With transition-state theory on optB88-vdW//r2SCAN+rVV10, we obtain for the reaction HfCp2Me2 → C12H15Hf* + H* (by C-H scission, with the H going to the surface's N; HfCp2Me2 = bis(cyclopentadienyl)dimethylhafnium) on TiN (100), bare (A = 1.16 nm², P = 10 Pa) (remark: r2SCAN+rVV10 missed its lab check on sticking probabilities; with estimated vibrations) a log10 of the rate constant of the reaction from the adsorbed state in s⁻¹ (250 °C) of 2.8.

Calculations on the Ta-Be compound TaBe12 in I4/mmm (relaxed using the r2SCAN functional) with HSE06 + Boltzmann transport with a constant relaxation time (remark: the same calculation in r2SCAN missed its lab check on Hall coefficients for a constant mean free path) yield an ordinary weak-field Hall coefficient at 295 K (negative if electron-like) (field along a) of 3.99 ×10⁻¹⁰ m³/C, an ordinary weak-field Hall coefficient at 295 K (negative if electron-like) (field along c) of 6.67 ×10⁻¹⁰ m³/C and an ordinary weak-field Hall coefficient at 295 K (negative if electron-like) (averaged over directions) of 4.88 ×10⁻¹⁰ m³/C.

With ωB97M-V//r2SCAN+rVV10, we obtain for the reaction OctSH → C8H17S* + H* (by S-H scission, opening one of the surface's Si-O bonds; OctSH = 1-octanethiol) on methylated a-SiO2 representing SiOCH, with surface densities of 2.8 nm⁻² for Si-CH3 and 1.4 nm⁻² for OH (cell footprint 2.90 nm²) (remark: not checked against measurements; one patch of a glass that a learned potential made; the slab may have a lower form) a reaction energy (from the separated reactants to the adsorbed products) of -0.63 eV.

With DFT (PBEsol), we obtain for Pca2₁ HfO2 with 6.25% La on cation sites, compensated by vacancies on 1.56% of O sites ((001) film, +3% biaxial strain, one Hf30La2O63 SQS) (remark: not checked against measurements) a mean static permittivity (at fixed strain) of 28.7, a static permittivity normal to the film (at fixed strain) of 30.3, a mean optical permittivity of 5.06, a static permittivity along the long axis a (at fixed strain) of 22.4, a static permittivity along b (at fixed strain) of 33.4 and a static permittivity along the polar axis c (at fixed strain) of 30.3.

Calculations on the gas-phase EI fragmentation pathway WSCl4 + e⁻ → WSCl3 + Cl⁺ + 2e⁻ with PBE0-D3(BJ)//ωB97X-D3(BJ) (remark: not checked against measurements) yield a thermochemical threshold energy at 0 K of 15.91 eV.

Calculations on the gas-phase reaction Ru(C2H5)Cp(CO)2 + Si(OH)(NH2)3 → Ru(OSi(NH2)3)Cp(CO)2 + C2H6 (second reactant: a molecular model of a silanol on nitride; surface modeled: silicon nitride) with PBE0-D3(BJ)//ωB97X-D3(BJ) (remark: not checked against measurements) yield a reaction enthalpy at 298 K of 6.1 kJ/mol.

Calculations on the gas-phase ion-pair formation e⁻ + Cu(dmap) → Cu⁻ + dmap⁺ (rearranged) + e⁻ (dmap: 1-dimethylamino-2-propoxo) with PBE0-D3(BJ)//ωB97X-D3(BJ) (remark: not checked against measurements) yield a thermochemical threshold energy at 0 K of 6.65 eV.

With r2SCAN meta-GGA, we obtain for Ni on the Si site at the Si-terminated NiSi2(111)/Si-terminated 3C-SiC(111) coincidence interface (substituting on the most compressed Si site, one antisite atom per 1.13 nm², matched at 9:13 surface cells, rotated by 13.9°, SiC strained by 2.9% and 2.9%) (remark: not checked against measurements; an idealized interface, with no sites tried inside the SiC) a segregation energy from a substitutional site in bulk NiSi2 (negative if bound) of 1.04 eV.